First-principles data

Compound & Case & Method & Remark & Result \\
\hline
amorphous In-Ga-Zn-O (In:Ga:Zn = 4:1:1) & O atom (bonded to 1 In, 1 Ga and 1 Zn at 1.83 to 2.12 Å), defect-free, quenched sample 7 & r²SCAN & such values missed their lab check; a learned potential made the glass & ¹⁷O NMR quadrupolar coupling parameter C_Q 2.97 MHz; asymmetry parameter η of the electric field gradient tensor 0.83 \\
amorphous In-Ga-O with In:Ga = 1:5 & O atom (bonded to 1 In and 2 Ga; 2.85 Å from the defect) at an O vacancy holding one H (charge -1; as H on metal; the missing O was bonded to 1 In and 2 Ga; nearest metals In at 1.9 Å, Ga at 2.0 Å, Ga at 2.8 Å, Ga at 3.5 Å and Ga at 3.6 Å) & HSE06 on r2SCAN geometries & such values missed their lab check; a learned potential made the glass; it may ionize in a larger cell; metals trap two of the electrons, and in HSE06 such forms are almost never as stable as charge +1 & ¹⁷O NMR quadrupolar coupling parameter C_Q 4.85 MHz \\
amorphous In-Ga-O with In:Ga = 2:1 & O atom (neighbours Ga at 1.84 Å (which has 4 O), In at 2.18 Å (6 O), In at 2.20 Å (5 O); 2.19 Å from the defect) at an O vacancy (charge +2; the missing O was bonded to 2 In and 1 Ga; nearest metals In at 2.0 Å, In at 2.1 Å, Ga at 2.4 Å, In at 2.9 Å and Ga at 3.4 Å) & LAK on r2SCAN geometries & such values missed their lab check; a learned potential made the glass; includes a lasting rearrangement of the glass & ¹⁷O NMR quadrupolar coupling parameter C_Q 4.92 MHz; asymmetry parameter η of the electric field gradient tensor 0.19 \\
amorphous In-Ga-Zn-O (In:Ga:Zn = 10:1:1) & O atom (bonded to 4 In; 3.33 Å from the defect) at an O vacancy holding one H (charge +1; as H on metal; the missing O was bonded to 3 In and 1 Ga; nearest metals Ga at 1.8 Å, In at 2.2 Å, In at 2.5 Å, In at 2.8 Å and In at 3.6 Å) & r²SCAN & such values missed their lab check; a learned potential made the glass; the structure isn't a minimum in HSE06 & ¹⁷O NMR quadrupolar coupling parameter C_Q -0.80 MHz; asymmetry parameter η of the electric field gradient tensor 0.60 \\
amorphous In-Zn-O with In:Zn = 1:2 & O atom (bonded to 2 In and 2 Zn; 2.53 Å from the defect) at an O vacancy holding one H (charge +1; as H on metal; the missing O was bonded to 2 In and 2 Zn; nearest metals Zn at 2.0 Å, In at 2.1 Å, Zn at 2.1 Å, In at 2.5 Å and Zn at 2.9 Å) & r²SCAN & such values missed their lab check; a learned potential made the glass & ¹⁷O NMR quadrupolar coupling parameter C_Q -3.44 MHz; asymmetry parameter η of the electric field gradient tensor 0.05 \\
amorphous In-Ga-Zn-O (In:Ga:Zn = 3:2:1) & O atom (bonded to 4 In; 3.11 Å from the defect) at interstitial H (charge -1; as H on metal; nearest metals Zn at 1.8 Å, In at 1.9 Å, Ga at 2.6 Å, Ga at 3.0 Å and In at 3.0 Å) & r²SCAN & such values missed their lab check; a learned potential made the glass; usually not the lowest form at this charge & ¹⁷O NMR quadrupolar coupling parameter C_Q 2.47 MHz; asymmetry parameter η of the electric field gradient tensor 0.35 \\
amorphous In-Ga-Zn-O (In:Ga:Zn = 2:3:1) & O atom (bonded to 1 Ga and 2 Zn; 3.54 Å from the defect) at an O vacancy holding one H (charge +1; as H on metal; the missing O was bonded to 2 In and 1 Ga; nearest metals Ga at 1.9 Å, In at 1.9 Å, In at 2.5 Å, Ga at 2.9 Å and Zn at 3.0 Å) & LAK on r2SCAN geometries & such values missed their lab check; a learned potential made the glass & ¹⁷O NMR quadrupolar coupling parameter C_Q 4.39 MHz \\
amorphous In-Ga-Zn-O (In:Ga:Zn = 1:3:2) & O atom (bonded to 2 In and 1 Ga; 3.83 Å from the defect) at interstitial H (charge +1; as a hydroxyl; nearest metals Ga at 2.4 Å, Zn at 2.6 Å, In at 3.0 Å, Ga at 3.1 Å and Zn at 3.3 Å) & LAK on r2SCAN geometries & such values missed their lab check; a learned potential made the glass & ¹⁷O NMR quadrupolar coupling parameter C_Q 5.13 MHz \\
amorphous In-Ga-Zn-O (In:Ga:Zn = 1:3:6) & O atom (bonded to 1 In and 3 Zn; 2.86 Å from the defect) at an O vacancy holding two H (charge +2; as one H on metal and a hydroxyl; the missing O was bonded to 4 Zn; nearest metals Zn at 1.8 Å, Zn at 2.1 Å, Zn at 2.7 Å, Zn at 2.9 Å and Ga at 3.5 Å) & HSE06 on r2SCAN geometries & such values missed their lab check; a learned potential made the glass; the sign means little, as η is near 1 & ¹⁷O NMR quadrupolar coupling parameter C_Q -1.96 MHz \\
amorphous In-Ga-Zn-O (In:Ga:Zn = 5:1:6) & O atom (bonded to 4 In; 2.67 Å from the defect) at an O vacancy holding one H (charge -1; as H on metal; the missing O was bonded to 2 In and 2 Zn; nearest metals Zn at 2.0 Å, In at 2.0 Å, Zn at 2.2 Å, In at 2.4 Å and Zn at 3.1 Å) & LAK on r2SCAN geometries & such values missed their lab check; a learned potential made the glass; it may ionize in a larger cell; metals trap two of the electrons, and in HSE06 such forms are almost never as stable as charge +1 & ¹⁷O NMR quadrupolar coupling parameter C_Q -1.93 MHz \\
amorphous In-Ga-O with In:Ga = 1:2 & O atom (bonded to 1 In and 3 Ga at 1.85 to 2.46 Å), defect-free, quenched sample 5 & HSE06 on r2SCAN geometries & such values missed their lab check; a learned potential made the glass; the sign means little, as η is near 1 & ¹⁷O NMR quadrupolar coupling parameter C_Q -4.33 MHz \\
amorphous In-Zn-O with In:Zn = 2:1 & O atom (bonded to 2 In and 2 Zn at 2.00 to 2.09 Å), defect-free, quenched sample 7 & HSE06 on r2SCAN geometries & such values missed their lab check; a learned potential made the glass & ¹⁷O NMR quadrupolar coupling parameter C_Q -2.27 MHz \\
amorphous In-Ga-Zn oxide (In:Ga:Zn = 3:1:1) & O atom (bonded to 2 In and 2 Ga at 1.89 to 2.31 Å), defect-free, quenched sample 8 & r²SCAN & such values missed their lab check; a learned potential made the glass & ¹⁷O NMR quadrupolar coupling parameter C_Q 1.73 MHz; asymmetry parameter η of the electric field gradient tensor 0.56 \\
amorphous In-Ga-Zn-O (In:Ga:Zn = 2:1:2) & O atom (bonded to 3 In and 1 Ga; to 2 In and 1 Ga without the defect; 3.38 Å from the defect) at an O vacancy with one H 2.1 Å away (charge -1; as H on metal; the missing O was bonded to 3 In and 1 Zn; the metals nearest to the vacant site are Zn at 1.7 Å, In at 1.7 Å, In at 2.1 Å, In at 2.6 Å and Zn at 3.6 Å) & HSE06 on r2SCAN geometries & such values missed their lab check; a learned potential made the glass; it may ionize in a larger cell; metals trap two of the electrons, and in HSE06 such forms are almost never as stable as charge +1 & ¹⁷O NMR quadrupolar coupling parameter C_Q 2.68 MHz \\
amorphous Ga-Zn oxide (Ga:Zn = 1:1) & O atom (bonded to 1 Ga and 3 Zn; to 4 Zn without the defect; 2.68 Å from the defect) at an O vacancy with one H 2.2 Å away (charge -1; as H on metal; the missing O was bonded to 1 Ga and 3 Zn; the metals nearest to the vacant site are Ga at 1.5 Å, Zn at 1.7 Å, Zn at 1.8 Å, Zn at 2.0 Å and Ga at 3.3 Å) & LAK on r2SCAN geometries & such values missed their lab check; a learned potential made the glass; metals trap two of the electrons & ¹⁷O NMR quadrupolar coupling parameter C_Q 1.65 MHz \\
amorphous Ga-Zn-O with Ga:Zn = 5:1 & O atom (bonded to 3 Ga; 2.55 Å from the defect) at an O vacancy holding one H (charge -1; as H on metal; the missing O was bonded to 3 Ga; nearest metals Ga at 1.8 Å, Ga at 1.8 Å, Ga at 2.5 Å, Ga at 3.4 Å and Ga at 3.7 Å) & LAK on r2SCAN geometries & such values missed their lab check; a learned potential made the glass; metals trap two of the electrons & ¹⁷O NMR quadrupolar coupling parameter C_Q 4.75 MHz \\
amorphous Ga-Zn-O with Ga:Zn = 2:1 & O atom (bonded to 2 Ga and 2 Zn; to 2 Ga and 1 Zn without the defect; 2.77 Å from the defect) at an O vacancy holding one H (charge -1; as H on metal; the missing O was bonded to 2 Ga and 1 Zn; nearest metals Ga at 1.7 Å, Zn at 2.0 Å, Ga at 2.5 Å, Zn at 3.0 Å and Ga at 3.1 Å) & HSE06 on r2SCAN geometries & such values missed their lab check; a learned potential made the glass; metals trap two of the electrons & ¹⁷O NMR quadrupolar coupling parameter C_Q 3.72 MHz \\
amorphous In-Ga-Zn-O (In:Ga:Zn = 1:4:1) & O atom (bonded to 2 Ga and 1 Zn; 2.61 Å from the defect) at interstitial H (charge -1; as H on metal; nearest metals Ga at 1.6 Å, Zn at 1.8 Å, Ga at 2.8 Å, Ga at 2.9 Å and In at 3.1 Å) & LAK on r2SCAN geometries & such values missed their lab check; a learned potential made the glass; usually not the lowest form at this charge; includes a lasting rearrangement of the glass & ¹⁷O NMR quadrupolar coupling parameter C_Q 4.30 MHz \\
amorphous In-Ga-Zn oxide (In:Ga:Zn = 1:1:2) & O atom (bonded to 4 Zn at 1.90 to 2.02 Å), defect-free, quenched sample 8 & HSE06 on r2SCAN geometries & such values missed their lab check; a learned potential made the glass & ¹⁷O NMR quadrupolar coupling parameter C_Q 3.24 MHz \\
amorphous In-Zn-O with In:Zn = 1:3 & O atom (bonded to 1 In and 3 Zn; 3.35 Å from the defect) at interstitial H (charge +1; as a hydroxyl; nearest metals Zn at 2.4 Å, In at 2.5 Å, Zn at 2.5 Å, In at 2.6 Å and Zn at 3.0 Å) & LAK on r2SCAN geometries & such values missed their lab check; a learned potential made the glass & ¹⁷O NMR quadrupolar coupling parameter C_Q 0.97 MHz \\
amorphous In-Zn-O with In:Zn = 1:5 & O atom (bonded to 2 In and 2 Zn; 3.30 Å from the defect) at an O vacancy holding two H (charge +2; as one H on metal and a hydroxyl; the missing O was bonded to 2 In and 2 Zn; nearest metals Zn at 1.8 Å, In at 2.4 Å, In at 2.4 Å, Zn at 2.8 Å and Zn at 3.6 Å) & HSE06 on r2SCAN geometries & such values missed their lab check; a learned potential made the glass & ¹⁷O NMR quadrupolar coupling parameter C_Q 4.40 MHz \\
amorphous Ga-Zn-O with Ga:Zn = 1:2 & O atom (bonded to 1 Ga and 3 Zn; to 1 Ga and 2 Zn without the defect; 3.48 Å from the defect) at an O vacancy holding one H (charge -1; as H on metal; the missing O was bonded to 3 Ga; nearest metals Ga at 1.5 Å, Ga at 1.9 Å, Ga at 2.0 Å, Zn at 2.5 Å and Zn at 3.4 Å) & LAK on r2SCAN geometries & such values missed their lab check; a learned potential made the glass; it may ionize in a larger cell; metals trap two of the electrons, and in HSE06 such forms are almost never as stable as charge +1 & ¹⁷O NMR quadrupolar coupling parameter C_Q 2.35 MHz \\
amorphous In-Zn-O with In:Zn = 5:1 & O atom (bonded to 3 In at 2.02 to 2.16 Å), defect-free, quenched sample 7 & HSE06 on r2SCAN geometries & such values missed their lab check; a learned potential made the glass & ¹⁷O NMR quadrupolar coupling parameter C_Q 5.42 MHz \\
amorphous In-Zn-O with In:Zn = 1:1 & O atom (bonded to 3 In and 1 Zn; to 2 In and 1 Zn without the defect; 3.24 Å from the defect) at an O vacancy (charge +2; the missing O was bonded to 2 In and 2 Zn; nearest metals In at 2.1 Å, In at 2.2 Å, Zn at 2.4 Å, Zn at 2.7 Å and Zn at 3.3 Å) & LAK on r2SCAN geometries & such values missed their lab check; a learned potential made the glass & ¹⁷O NMR quadrupolar coupling parameter C_Q 1.62 MHz \\
InGaZnO4 (amorphous, quench rate = 3 K/ps) & O atom (bonded to 2 In and 1 Ga; 3.47 Å from the defect) at interstitial H (charge +1; as a hydroxyl; nearest metals Ga at 2.4 Å, Zn at 2.5 Å, In at 2.9 Å, Zn at 3.0 Å and Ga at 3.3 Å) & HSE06 on r2SCAN geometries & such values missed their lab check; a learned potential made the glass & ¹⁷O NMR quadrupolar coupling parameter C_Q 4.09 MHz \\
amorphous In-Ga-Zn-O (In:Ga:Zn = 2:1:3) & O atom (bonded to 1 In and 3 Zn; 3.15 Å from the defect) at an O vacancy holding one H (charge -1; as H on metal; the missing O was bonded to 2 In and 2 Zn; nearest metals Zn at 1.8 Å, Zn at 1.9 Å, In at 2.4 Å, In at 3.1 Å and Zn at 3.5 Å) & HSE06 on r2SCAN geometries & such values missed their lab check; a learned potential made the glass; the structure isn't a minimum in HSE06; it may ionize in a larger cell; metals trap two of the electrons, and in HSE06 such forms are almost never as stable as charge +1 & ¹⁷O NMR quadrupolar coupling parameter C_Q -2.21 MHz \\
amorphous In2O3 (a-In2O3) & O atom (bonded to 3 In; 3.05 Å from the defect) at an O vacancy holding one H (charge +1; as H on metal; the missing O was bonded to 4 In; nearest metals In at 2.0 Å, In at 2.1 Å, In at 2.2 Å, In at 2.9 Å and In at 3.5 Å) & LAK on r2SCAN geometries & such values missed their lab check; a learned potential made the glass & ¹⁷O NMR quadrupolar coupling parameter C_Q 4.78 MHz \\
amorphous In-Ga oxide (In:Ga = 1:1) & O atom (bonded to 1 In and 2 Ga; 2.66 Å from the defect) at an O vacancy holding one H (charge +1; as H on metal; the missing O was bonded to 2 In and 2 Ga; nearest metals Ga at 1.6 Å, In at 2.2 Å, In at 2.3 Å, Ga at 2.6 Å and Ga at 3.6 Å) & HSE06 on r2SCAN geometries & such values missed their lab check; a learned potential made the glass & ¹⁷O NMR quadrupolar coupling parameter C_Q 5.89 MHz \\
amorphous Ga-Zn-O with Ga:Zn = 1:5 & O atom (bonded to 1 Ga and 3 Zn at 1.89 to 2.25 Å), defect-free, quenched sample 3 & r²SCAN & such values missed their lab check; a learned potential made the glass; the sign means little, as η is near 1 & ¹⁷O NMR quadrupolar coupling parameter C_Q -2.80 MHz; asymmetry parameter η of the electric field gradient tensor 0.93 \\